{"compound": "Li2FeO3", "space_group": "C2/m", "method": "r2SCAN+U", "electron density-of-states effective mass [m_0]": 6.5, "effective density of states in the conduction band at 300 K [cm⁻³]": 4.1e+20, "spacing of the two lowest conduction bands in the spin channel of the CBM [eV]": 0.16, "mh* [m_0]": 4.2, "density of states effective mass of holes [m_0]": 12, "effective density of states in the valence band at 300 K [cm⁻³]": 1.1e+21}
{"compound": "Cs2OsCl5F", "space_group": "I4mm", "method": "r2SCAN+rVV10", "Neel temperature [K]": 11, "magnetic ordering temperature in the mean-field approximation [K]": 14, "asymptotic Curie temperature [K]": -18, "magnon bandwidth [meV]": 4.2, "maximum magnon velocity [km/s]": 3.2, "magnon velocity (minimum) [km/s]": 2.0}
{"compound": "SrAgAuAl2", "space_group": "Imm2", "method": "r²SCAN", "elastic constant C44 [GPa]": 32.4, "elastic constant C55 [GPa]": 17.3, "elastic constant C66 [GPa]": 15.8}
{"compound": "RuRh6Pd", "space_group": "P4/mmm", "method": "r²SCAN", "Pd NQCC (absolute value) [MHz]": 6.05, "highest zero-field quadrupole resonance frequency of the Pd nuclei [MHz]": 1.82}
{"compound": "C8H6BrNS", "space_group": "P212121", "method": "r2SCAN+rVV10 shifted to the HSE06 gap", "photon energy at which the direct absorption coefficient reaches 1 μm⁻¹ [eV]": 2.99, "theoretical absorption onset relative to the band gap [eV]": 0.00, "photon energy at which the direct absorption coefficient reaches 10 μm⁻¹ [eV]": 3.01, "α_dir(589 nm) [per μm]": 0.00, "limiting efficiency of a 0.5-micrometre-thick solar cell based on the direct absorption spectrum [%]": 4.6}
{"compound": "La4P3S", "space_group": "Cmmm", "method": "r2SCAN+rVV10", "cell volume per atom [Å³ per atom]": 27.0}
{"compound": "Ba3MnSb2O9", "space_group": "P-3m1", "method": "r2SCAN+U", "modulus of rigidity [GPa]": 80.6, "tensile modulus [GPa]": 202, "negative ratio of transverse to axial strain": 0.25, "density ρ [g/cm^3]": 6.76, "inverse volume compressibility [GPa]": 137, "universal elastic anisotropy (AU)": 0.13}
{"compound": "Re3N", "space_group": "P-6m2", "method": "r²SCAN", "spectral reflectance R(λ) at 450 nm [%]": 49, "spectral reflectance R(λ) at 550 nm [%]": 53, "spectral reflectance R(λ) at 633 nm [%]": 49, "spectral reflectance R(λ) at 650 nm [%]": 50}